DFT results

SiO2/GaN(1-100), N atom (bonded to 4 Ga at 1.95 to 1.97 Å; 3.2 Å from the defect's centre; 3.5 Å into the GaN from the interface) at an N vacancy (charge 0; spin moment 1 μB; 4.4 Å into the GaN from the interface) in a stack; PBEsol ΔSCF on HSE06 geometries (remark: atoms' shifts narrowly missed their lab check; one small model of the interface); initial-state component of the N 1s binding-energy shift, referenced to the average peak position inside the pristine GaN: 0.03 eV; screening part of ΔBE(N 1s) vs. avg. BE inside defect-free GaN: -0.12 eV
β-Si3N4(0001) surface with 6.0 NH2 and 6.0 NH groups per nm², N atom (in C2CoNO3; bonded to O and Co) of the adsorbed product of the step Co(CO)3(NO) → Co(CO)2(NO)* + CO, coverage 0.67 × 10¹⁴ cm⁻²; r2SCAN ΔSCF on r2SCAN+rVV10 geometries (remark: its lab check passed, but had no case like this; the product may have lower forms); initial-state N 1s chemical shift referenced to the substrate signal: 5.07 eV